According to r2SCAN+D4, F₁₄Ti₂Xe₃ (#2) has an enthalpy of formation of -2.2 eV per atom.
According to r2SCAN+rVV10, FO₂Sb (#62) has an enthalpy of formation of -1.8 eV per atom.
At the r²SCAN level, CsGdO₂ (#166) shows an enthalpy of formation of -2.8 eV per atom.
According to r²SCAN, K2Ag2F9 (C2/m) has an enthalpy of formation of -1.7 eV per atom.
At the r2SCAN+U level, Ba₂O₆SiTi (#11) shows an enthalpy of formation of -3.3 eV per atom.
According to r²SCAN, Na3Pd2Sb (Amm2) has an enthalpy of formation of -0.3 eV per atom.
According to r²SCAN, Mg₅Ni₃Zn₂ (#63) has an enthalpy of formation of -0.2 eV per atom.
At the r2SCAN+rVV10 level, RbV3Sb5 (P6/mmm) shows an enthalpy of formation of -0.3 eV per atom.
At the r²SCAN level, PbSe₄Tl₂Zr (#15) shows an enthalpy of formation of -1.0 eV per atom.
According to HSE, KNa3O2 (I-42d) has an enthalpy of formation of -1.1 eV per atom.
At the GGA-PBE level, Ir₃LaSi₂ (#74) shows an enthalpy of formation of -0.9 eV per atom.
According to HSE, C₂Li₂O₆Zn (#1) has an enthalpy of formation of -1.7 eV per atom.
At the r2SCAN+rVV10 level, Au₃BaCs (#221) shows an enthalpy of formation of -0.1 eV per atom.
According to r²SCAN, AlO₆SbTh (#149) has an enthalpy of formation of -2.9 eV per atom.
According to r2SCAN+U, Cs₂F₆V (#63) has an enthalpy of formation of -3.2 eV per atom.
At the r²SCAN level, B₂GaLi₃O₆ (#122) shows an enthalpy of formation of -2.4 eV per atom.
According to r2SCAN+D4, AsHg₃ISe₄ (#186) has an enthalpy of formation of -0.3 eV per atom.
According to r2SCAN+rVV10, LaNi12Be (Fm-3c) has an enthalpy of formation of -0.1 eV per atom.
According to HSE, Na2PdH3 (Cmmm) has an enthalpy of formation of -0.3 eV per atom.
According to r²SCAN, B₂CaFe₂ (#139) has an enthalpy of formation of -0.2 eV per atom.
At the r²SCAN level, Cd₃Pd₃RhTb (#166) shows an enthalpy of formation of -0.6 eV per atom.
According to r²SCAN, CuNa₆O₆Pd₂ (#65) has an enthalpy of formation of -1.2 eV per atom.
According to r²SCAN, CsGaSe₂ (#15) has an enthalpy of formation of -1.2 eV per atom.
According to r²SCAN, magnesium polonide (#216) has an enthalpy of formation of -0.8 eV per atom.